Simulation summary

Within rev-vdW-DF2//r²SCAN+rVV10, WCl5 adsorbed on a full inhibitor layer of (dimethylamino)trimethylsilane (bound by SiMe3(NMe2) + H* → SiC3H9* + C2H7N; 2.8 per nm²) on amorphous SiO2 with 4.1 OH per nm² (1.45 nm² cell) (remark: not checked against measurements; one patch of a glass that a learned potential made; the slab has a lower form) is found to have an adsorption energy for molecular (undissociated) adsorption, negative if favorable of -0.45 eV.